Simulation summary

* a-SiO₂ with an OH site density of 4.1 sites/nm², (ethylcyclopentadienyl)(pyrrolyl)ruthenium adsorbed on a full inhibitor layer of bis(dimethylamino)dimethylsilane (bound by SiMe2(NMe2)2 + H* → SiC4H12N* + C2H7N; 2.1 per nm²), slab cell with a surface area of 1.45 nm²: transition-state theory on HSE06-D3(BJ)//r2SCAN+rVV10 (remark: not checked against measurements; one patch of a glass that a learned potential made; the slab has a lower form; with estimated vibrations) Arrhenius activation energy of molecular desorption (250 °C) 0.61 eV, log10 of the rate constant of molecular desorption in s⁻¹ (150 °C) 10.6, log10 of the rate constant of molecular desorption in s⁻¹ (250 °C) 12.0, log10 of the rate constant of molecular desorption in s⁻¹ (350 °C) 13.0
* clean (0001) surface of ruthenium, AlCl3 adsorbed on a full inhibitor layer of (dimethylamino)trimethylsilane (bound by SiMe3(NMe2) → SiC5H14N* + ½ H2; 1.9 per nm²), less one molecule per cell,, slab cell with a surface area of 1.57 nm²: transition-state theory on optB88-vdW//r2SCAN+rVV10 (remark: not checked against measurements; with estimated vibrations) Arrhenius activation energy of molecular desorption (250 °C) 2.56 eV, log10 of the rate constant of molecular desorption in s⁻¹ (150 °C) -13.5, log10 of the rate constant of molecular desorption in s⁻¹ (250 °C) -7.6, log10 of the rate constant of molecular desorption in s⁻¹ (350 °C) -3.7
* clean (110) surface of tungsten, tricarbonyl(cycloheptatriene)molybdenum adsorbed on a full inhibitor layer of aniline (bound by aniline → C6H6N* + ½ H2; 2.0 per nm²), less one molecule per cell,, slab cell with a surface area of 1.48 nm²: transition-state theory on optB88-vdW//r2SCAN+rVV10 (remark: not checked against measurements; the adsorbed molecule has taken so much charge that it has all but reacted; with estimated vibrations) Arrhenius activation energy of molecular desorption (250 °C) 5.08 eV, log10 of the rate constant of molecular desorption in s⁻¹ (150 °C) -38.9, log10 of the rate constant of molecular desorption in s⁻¹ (250 °C) -27.3, log10 of the rate constant of molecular desorption in s⁻¹ (350 °C) -19.5
* a-Al₂O₃ with an OH site density of 7.2 sites/nm², aniline adsorbed, slab cell with a surface area of 1.11 nm²: transition-state theory on optB88-vdW//r2SCAN+rVV10 (remark: not checked against measurements; one patch of a glass that a learned potential made; the slab has a lower form) Arrhenius activation energy of molecular desorption (250 °C) 1.39 eV, log10 of the rate constant of molecular desorption in s⁻¹ (150 °C) 1.5, log10 of the rate constant of molecular desorption in s⁻¹ (250 °C) 4.7, log10 of the rate constant of molecular desorption in s⁻¹ (350 °C) 6.8, log10 of the rate constant of molecular desorption in s⁻¹ (450 °C) 8.3
* clean (110) surface of molybdenum, TaCl5 adsorbed on a full inhibitor layer of butanethiol (bound by BuSH → C4H9S* + ½ H2; 5.9 per nm²), less one molecule per cell,, slab cell with a surface area of 1.54 nm²: transition-state theory on r2SCAN+rVV10 (remark: not checked against measurements; the adsorbed precursor is ionized, so this holds only at about one per cell; with estimated vibrations) Arrhenius activation energy of molecular desorption (400 °C) 0.62 eV, log10 of the prefactor of molecular desorption in s⁻¹ (400 °C) 16.7, log10 of the rate constant of molecular desorption in s⁻¹ (250 °C) 10.7, log10 of the rate constant of molecular desorption in s⁻¹ (400 °C) 12.1, log10 of the rate constant of molecular desorption in s⁻¹ (550 °C) 12.9
* non-crystalline Si₃N₄ with 4.3 surface NH₂ and 4.3 surface NH per square nanometer, bis(cyclopentadienyl)dimethylhafnium adsorbed on a full inhibitor layer of acetic acid (bound by AcOH + NH2* → C2H3O2* + NH3; 4.3 per nm²), less one molecule per cell,, slab cell with a surface area of 1.16 nm²: transition-state theory on rev-vdW-DF2//r2SCAN+rVV10 (remark: not checked against measurements; one patch of a glass that a learned potential made; the slab has a lower form; with estimated vibrations) Arrhenius activation energy of molecular desorption (250 °C) 0.69 eV, log10 of the rate constant of molecular desorption in s⁻¹ (150 °C) 9.5, log10 of the rate constant of molecular desorption in s⁻¹ (250 °C) 11.1, log10 of the rate constant of molecular desorption in s⁻¹ (350 °C) 12.2
* a-HfO₂ with an OH site density of 6.7 sites/nm², HfI4 adsorbed on a full inhibitor layer of butanethiol (bound by BuSH + OH* → C4H9S* + H2O; 3.3 per nm²), less one molecule per cell,, slab cell with a surface area of 1.19 nm²: transition-state theory on optB88-vdW//r2SCAN+rVV10 (remark: not checked against measurements; one patch of a glass that a learned potential made; with estimated vibrations) Arrhenius activation energy of molecular desorption (250 °C) 1.60 eV, log10 of the rate constant of molecular desorption in s⁻¹ (150 °C) -0.2, log10 of the rate constant of molecular desorption in s⁻¹ (250 °C) 3.5, log10 of the rate constant of molecular desorption in s⁻¹ (350 °C) 5.9
* a-TiO₂ with an OH site density of 4.1 sites/nm², MoOF4 adsorbed, slab cell with a surface area of 1.46 nm²: transition-state theory on r2SCAN+rVV10 (remark: not checked against measurements; one patch of a glass that a learned potential made) Arrhenius activation energy of molecular desorption (250 °C) 1.37 eV, log10 of the prefactor of molecular desorption in s⁻¹ (250 °C) 18.1, log10 of the rate constant of molecular desorption in s⁻¹ (150 °C) 1.7, log10 of the rate constant of molecular desorption in s⁻¹ (250 °C) 4.9, log10 of the rate constant of molecular desorption in s⁻¹ (350 °C) 7.0, log10 of the rate constant of molecular desorption in s⁻¹ (450 °C) 8.5
* hydroxylated monoclinic ZrO2(-111), with 4.5 bridging OH per nm², tricarbonyl(trimethylenemethane)ruthenium adsorbed on a full inhibitor layer of (dimethylamino)trimethylsilane (bound by SiMe3(NMe2) + H* → SiC3H9* + C2H7N; 3.0 per nm²), less one molecule per cell,, 1.33 nm² cell: transition-state theory on r2SCAN+rVV10 (remark: not checked against measurements; with estimated vibrations) Arrhenius activation energy of molecular desorption (250 °C) 0.79 eV, log10 of the prefactor of molecular desorption in s⁻¹ (250 °C) 17.4, log10 of the rate constant of molecular desorption in s⁻¹ (150 °C) 8.0, log10 of the rate constant of molecular desorption in s⁻¹ (250 °C) 9.8, log10 of the rate constant of molecular desorption in s⁻¹ (350 °C) 11.0
* amorphous MoO₃ with an OH density of 4.1 nm⁻², as a model of native Mo oxide, acetylacetone (enol) adsorbed, slab cell with a surface area of 1.46 nm²: transition-state theory on r2SCAN+rVV10 (remark: not checked against measurements; a structure isn't fully relaxed; one patch of a glass that a learned potential made) Arrhenius activation energy of molecular desorption (250 °C) 0.97 eV, log10 of the prefactor of molecular desorption in s⁻¹ (250 °C) 18.5, log10 of the rate constant of molecular desorption in s⁻¹ (150 °C) 6.8, log10 of the rate constant of molecular desorption in s⁻¹ (250 °C) 9.1, log10 of the rate constant of molecular desorption in s⁻¹ (350 °C) 10.6, log10 of the rate constant of molecular desorption in s⁻¹ (450 °C) 11.6
* clean (111) surface of copper, RuO4 adsorbed on a full inhibitor layer of ethanethiol (bound by EtSH → C2H5S* + ½ H2; 6.1 per nm²), less one molecule per cell,, slab cell with a surface area of 1.48 nm²: transition-state theory on optB88-vdW//r2SCAN+rVV10 (remark: not checked against measurements; the inhibitors move aside, over an unknown barrier; with estimated vibrations) Arrhenius activation energy of molecular desorption (250 °C) 2.47 eV, log10 of the rate constant of molecular desorption in s⁻¹ (150 °C) -12.4, log10 of the rate constant of molecular desorption in s⁻¹ (250 °C) -6.7, log10 of the rate constant of molecular desorption in s⁻¹ (350 °C) -2.9
* a-WO₃ with 4.1 OH/nm² (W native oxide model), MoO2Cl2 adsorbed on a full inhibitor layer of bis(dimethylamino)dimethylsilane (bound by SiMe2(NMe2)2 + 2 H* → SiC4H13N* + C2H7N; 2.0 per nm²), less one molecule per cell,, slab cell with a surface area of 1.46 nm²: transition-state theory on r2SCAN+rVV10 (remark: not checked against measurements; one patch of a glass that a learned potential made; with estimated vibrations) Arrhenius activation energy of molecular desorption (400 °C) 1.39 eV, log10 of the prefactor of molecular desorption in s⁻¹ (400 °C) 17.9, log10 of the rate constant of molecular desorption in s⁻¹ (250 °C) 4.4, log10 of the rate constant of molecular desorption in s⁻¹ (400 °C) 7.5, log10 of the rate constant of molecular desorption in s⁻¹ (550 °C) 9.3
* Cu₂O(100) with 5.6 bridging OH/nm² (model of native copper oxide), bis(cyclopentadienyl)ruthenium adsorbed, slab cell with a surface area of 1.43 nm²: transition-state theory on rev-vdW-DF2//r2SCAN+rVV10 (remark: not checked against measurements) Arrhenius activation energy of molecular desorption (250 °C) 0.55 eV, log10 of the rate constant of molecular desorption in s⁻¹ (150 °C) 9.7, log10 of the rate constant of molecular desorption in s⁻¹ (250 °C) 11.0, log10 of the rate constant of molecular desorption in s⁻¹ (350 °C) 11.8, log10 of the rate constant of molecular desorption in s⁻¹ (450 °C) 12.4
* (0001) surface of wurtzite CoO bearing 5.7 bridging OH groups per square nanometre, representing cobalt native oxide, tetrakis(dimethylamido)molybdenum adsorbed, slab cell with a surface area of 1.40 nm²: transition-state theory on HSE06-D3(BJ)//r2SCAN+rVV10 (remark: not checked against measurements; an electron probably moves on adsorption; includes a rearrangement of the surface) Arrhenius activation energy of molecular desorption (250 °C) 1.13 eV, log10 of the rate constant of molecular desorption in s⁻¹ (150 °C) 7.4, log10 of the rate constant of molecular desorption in s⁻¹ (250 °C) 10.0, log10 of the rate constant of molecular desorption in s⁻¹ (350 °C) 11.8, log10 of the rate constant of molecular desorption in s⁻¹ (450 °C) 13.0
* clean (111) surface of platinum, tricarbonyl(trimethylenemethane)ruthenium adsorbed on a full inhibitor layer of bis(dimethylamino)dimethylsilane (bound by SiMe2(NMe2)2 → SiC6H17N2* + ½ H2; 1.2 per nm²), less one molecule per cell,, slab cell with a surface area of 1.67 nm²: transition-state theory on optB88-vdW//r2SCAN+rVV10 (remark: not checked against measurements; with estimated vibrations) Arrhenius activation energy of molecular desorption (250 °C) 3.42 eV, log10 of the rate constant of molecular desorption in s⁻¹ (150 °C) -21.8, log10 of the rate constant of molecular desorption in s⁻¹ (250 °C) -14.0, log10 of the rate constant of molecular desorption in s⁻¹ (350 °C) -8.8
* clean (001) surface of C54-type TiSi₂, dichlorobis(cyclopentadienyl)hafnium adsorbed, slab cell with a surface area of 1.57 nm²: transition-state theory on optB88-vdW//r2SCAN+rVV10 (remark: not checked against measurements; the adsorbed molecule has a nearly broken bond; the slab has a lower form) Arrhenius activation energy of molecular desorption (250 °C) 2.33 eV, log10 of the rate constant of molecular desorption in s⁻¹ (150 °C) -9.6, log10 of the rate constant of molecular desorption in s⁻¹ (250 °C) -4.3, log10 of the rate constant of molecular desorption in s⁻¹ (350 °C) -0.7, log10 of the rate constant of molecular desorption in s⁻¹ (450 °C) 1.8